Simulation summary

According to HSE06, Cd1 Pb4 S4 Se1 (R3m) (on the lattice of MgPb4S4Se) has a calculated minimum direct band gap of 0.979 eV.

According to revM06, SrMg2As2O8 (R-3) has a calculated minimum direct band gap of 7.723 eV.

According to PBE0, LuSiNO2 (Imma) has a calculated minimum direct band gap of 4.418 eV.

At the GW (G0W0 from r2SCAN) level, Cd6SnO8 (Fm-3m) (at 2 GPa) shows a calculated minimum direct band gap of 1.112 eV.

According to r2SCAN+SOC, RbAu2PSe4 (I222) has a calculated minimum direct band gap of 1.347 eV.

According to WC, ScBiO4 (Cmmm) has a calculated minimum direct band gap of 0.399 eV.

At the HSE06 level, Zn6Te5Se (I222) shows a calculated minimum direct band gap of 1.327 eV.

According to rVV10, C2 N2 O6 S2 (C2/c) (at 1.5 GPa) has a calculated minimum direct band gap of 3.671 eV.